Calculated properties

VTi4Ge3 [P-31m], (0001) face | r²SCAN | surface energy: 1.84 J/m²
SrZrB2O6 [R-3], (01-12) face | r²SCAN | surface energy: 0.72 J/m²
cubic antiperovskite Sr3PN, (211) face | r²SCAN (remark: perhaps lowered by a distortion) | surface energy: 0.71 J/m²
silicon monoselenide [Fm-3m], (210) face | r2SCAN+rVV10 (remark: perhaps lowered by a distortion) | surface energy: 0.37 J/m²